{"compound": "6-layer WSe2 with AbA CaC AbA CaC AbA BcB stacking", "system": "stacking sequence read from the bottom up, capital letters denote anions", "method": "r²SCAN+rVV10", "remark": "not checked against measurements", "interlayer binding energy per van der Waals gap [meV/Å²]": 21.92}